Computed values

We ran RPBE//r2SCAN+rVV10 on H-terminated Si(111) (one H per top Si atom) with 5.2 H per nm² replaced by I (1.15 nm^2 surface supercell) (remark: r2SCAN+rVV10 missed its lab check on level shifts) and found that its ΔV_vac relative to the unmodified surface, referenced to the bulk-like potential in the slab interior is 0.32 eV.

When initially bare monoclinic HfO2(-111), after adsorbing 5.3 HBr per nm² (1.31 nm² cell) is calculated with rev-vdW-DF2//r2SCAN+rVV10 (remark: a rebuilt layer, which a real surface needn't reach), the ΔV_vac relative to the unmodified surface, referenced to the bulk-like potential in the slab interior is 1.17 eV.

We ran HSE06//r2SCAN+rVV10 on initially bare, fully dehydroxylated (siloxane-bridged) α-quartz SiO2(0001) after loss of 2.8 O/nm² and uptake of 2 F per O lost (1.44 nm^2 surface supercell) (remark: a rebuilt layer, which a real surface needn't reach) and found that its ΔV_vac relative to the unmodified surface, referenced to the bulk-like potential in the slab interior is 0.40 eV.

When a rearranged form of fluorinated rutile TiO2(110), with terminal F and bridging F, after replacing 0.9 O per nm² by 2 F each (1.15 nm^2 surface supercell) is calculated with rev-vdW-DF2//r2SCAN+rVV10 (remark: sensitive to the slab's thickness), the ΔV_vac relative to the unmodified surface, referenced to the bulk-like potential in the slab interior is 0.20 eV.

We ran RPBE//r2SCAN+rVV10 on β-phase Si3N4(0001) with 6.0 nm⁻² NH2 and 6.0 nm⁻² NH, with 0.7 nm⁻² NH2 exchanged for F (1.50 nm^2 surface supercell) and found that its ΔV_vac relative to the unmodified surface, referenced to the bulk-like potential in the slab interior is 0.17 eV.

When the initially clean (0001) facet of α-phase Al2O3 with HF adsorbed to a surface density of 15.3 × 10¹⁴ molecules/cm² (1.37 nm^2 surface supercell) is calculated with rev-vdW-DF2//r2SCAN+rVV10 (remark: a rebuilt layer, which a real surface needn't reach), the ΔV_vac relative to the unmodified surface, referenced to the bulk-like potential in the slab interior is 1.09 eV.